Simulation summary

- Fe2Pt3Ni2 in R3m: MACE-MPA-0 (machine-learned potential) G_Hill 75.05 GPa, Hill Young's modulus E_H 201.3 GPa, second-order elastic constant C11 338.8 GPa, second-order elastic constant C12 164.8 GPa, second-order elastic constant C13 138.3 GPa, second-order elastic constant C33 340.8 GPa
- intermetallic Nb3Ru2Mo2 in R-3m, rhombohedral: optB88-vdW average DOS within approximately ±0.2 eV of the Fermi level 0.951 states/eV per atom
- hafnium zirconium sulfide (Hf4ZrS10) in C2/m, monoclinic, strained +3% in shear between [010] and [001]: rev-vdW-DF2 (remark: doubtful) conduction-band effective mass 0.54 mₑ
- Ca2Y4Au4ZnAgIn6 in Imm2, orthorhombic: r2SCAN+rVV10 average DOS within approximately ±0.4 eV of the Fermi level 0.347 states/eV per atom
- Ag2TeCl6 in R-3, rhombohedral, R-3 configuration, 33% heteroatomic pairs: rev-vdW-DF2 (remark: doubtful: a label or description may not fit the structure that was computed) E − E(R-3 order, 67% unlike pairs) 19.25 meV atom⁻¹
- MgCd3SeSTe2 in Cm, monoclinic: MS-B86bl cell volume per atom 30.8 A^3/atom
- intermetallic NbMnNi2 in I4/mmm, tetragonal: PBEsol E_form -0.18 eV per atom
- C6H14N2 in P21/c, +0.75% biaxial strain in the (001) plane: r2SCAN+D3(BJ) conduction-band effective mass 1.27 mₑ
- Ba2Ge2AsP3 in C2, monoclinic, uniaxial strain ∥ [001]: +0.8%: vdW-DF-C09 cell volume per atom 26.0 A^3/atom
- palladium manganese antimonide (Pd5Mn2Sb) in I4/mmm, tetragonal: PBEsol cell volume per atom 14.9 A^3/atom
- Zr3Hf2TiGe2P in Amm2, orthorhombic, Amm2 configuration, 33% heteroatomic pairs: PBEsol cell volume per atom 18.2 A^3/atom
- AgMnF3 in Pm-3m: SCAN total magnetic moment per atom 0.98 μB/atom